crystal & symmetry & system & functional & remark & result \\
\hline
3C-SiC & F$\bar{4}$3m & Ni on the Si site ($\mathrm{Ni_{Si}}$), spin magnetic moments of 2 and 3 μB in charge states 0 and -1, respectively & DD-r2SCAN & such barriers missed their lab check, and real ones can be far lower & E$_{b}$,n (classical, CC diagram, q = 0 before capture) 1.34 eV; ΔE$_{b}$ for e⁻ capture (Marcus), initial charge state 0 1.52 eV; Marcus hole-capture barrier, q = -1 0.58 eV \\
monoclinic HfO2 & P21/c & As on O's site, on the O site with 4 Hf neighbours at a mean 2.20 Å, net spin 0 μB at charge +5 and 1 μB at charge +4, in a metastable form at charge +5 & HISS & it has rearranged away from the named sites; one charge is never the lowest (negative U); an unsure charge correction; from an extrapolated curve; such barriers missed their lab check, and real ones can be far lower & E$_{b}$,n (classical, CC diagram, q = +5 before capture) 0.36 eV \\
hexagonal GaN & - & Ga-on-N antisite defect ($\mathrm{Ga_{N}}$), spin magnetic moments of 0 and 1 μB in charge states +4 and +3, respectively & HISS & one charge is never the lowest (negative U); an unsure charge correction; from an extrapolated curve; such barriers missed their lab check, and real ones can be far lower & E$_{b}$,n (classical, CC diagram, q = +4 before capture) 1.73 eV \\
beta-Si$_{3}$N$_{4}$ & - & Sb on the Si site ($\mathrm{Sb_{Si}}$), spin magnetic moments of 1 and 0 μB in charge states -2 and -3, respectively & DD-r2SCAN & it has rearranged away from the named sites; one vibration describes it poorly; such barriers missed their lab check, and real ones can be far lower & E$_{b}$,n (classical, CC diagram, q = -2 before capture) 0.01 eV; ΔE$_{b}$ for e⁻ capture (Marcus), initial charge state -2 0.02 eV \\
Si-I & - & C–H complex ($\mathrm{C_{i}}$–$\mathrm{H_{i}}$), spin magnetic moments of 1 and 0 μB in charge states 0 and -1, respectively & DD-r2SCAN & such barriers missed their lab check, and real ones can be far lower & E$_{b}$,n (classical, CC diagram, q = 0 before capture) 0.02 eV; ΔE$_{b}$ for e⁻ capture (Marcus), initial charge state 0 0.02 eV; Marcus hole-capture barrier, q = -1 1.04 eV \\